Simulation summary

crystal & case & theory & remark & result \\
\hline
amorphous InGaZnO$_{4}$ cooled from the melt at 3 K/ps & In atom (bonded to 6 O; 3.88 Å from the defect) at an O vacancy holding two H (charge +2; as one H on metal and a hydroxyl; the missing O was bonded to 2 In and 1 Zn; nearest metals In at 2.1 Å, Zn at 2.1 Å, In at 2.2 Å, Ga at 2.9 Å and Zn at 3.4 Å) & HSE06 on r2SCAN geometries & such values missed their lab check, which had only other elements; a learned potential made the glass & indium-115 quadrupolar coupling C_Q 216 MHz \\
amorphous InGaZnO_x (In/Ga/Zn molar ratio 2/1/1) & In atom (bonded to 6 O; 3.66 Å from the defect) at interstitial H (charge +1; as a hydroxyl; nearest metals Zn at 2.4 Å, Ga at 2.5 Å, In at 2.7 Å, Zn at 2.8 Å and Ga at 3.1 Å) & r²SCAN & such values missed their lab check, which had only other elements; a learned potential made the glass & indium-115 quadrupolar coupling C_Q 204 MHz; η (EFG) 0.14 \\
amorphous In-Ga-Zn oxide (In:Ga:Zn = 3:1:2) & In atom (bonded to 6 O; 2.61 Å from the defect) at interstitial H (charge +1; as a hydroxyl; nearest metals In at 2.6 Å, In at 2.6 Å, In at 2.7 Å, In at 3.1 Å and In at 3.3 Å) & r²SCAN & such values missed their lab check, which had only other elements; a learned potential made the glass & indium-115 quadrupolar coupling C_Q 182 MHz; η (EFG) 0.59 \\
amorphous InGaZnO_x (In/Ga/Zn molar ratio 10/1/1) & In atom (bonded to 4 O; to 5 O without the defect; 2.62 Å from the defect) at an O vacancy (charge 0; the missing O was bonded to 2 In and 1 Ga; nearest metals Ga at 1.8 Å, In at 2.1 Å, In at 2.6 Å, In at 3.1 Å and In at 3.2 Å) & r²SCAN & such values missed their lab check, which had only other elements; a learned potential made the glass; it may ionize in a larger cell; the sign means little, as η is near 1 & indium-115 quadrupolar coupling C_Q -223 MHz; η (EFG) 0.95 \\